Simulation summary

Compound  Space group  Functional  Result
Mg30CrSnO32  P4/mmm  r2SCAN+U shifted to the HSE06 gap  RI at 589 nm (polarization ⊥ c) 1.78; refractive index for 589 nm light polarised parallel to the c-axis 1.85
Pm4SmN5  I4  r2SCAN shifted to the HSE06 gap  RI at 589 nm (polarization ⊥ c) 2.76; refractive index for 589 nm light polarised parallel to the c-axis 2.84
Cs3LaNp2Te6  C2/m  r2SCAN+rVV10 shifted to the HSE06 gap  refractive index (589 nm, nearly ⊥ ab plane) 2.61; real part of the refractive index at 589 nm with the electric field 27° off the a axis 2.86; 589 nm refractive index along an indicatrix axis inclined at 27° to b 3.42
BaLa2Sc2O7  P42/mnm  r2SCAN shifted to the HSE06 gap  RI at 589 nm (polarization ⊥ c) 2.06; refractive index for 589 nm light polarised parallel to the c-axis 2.07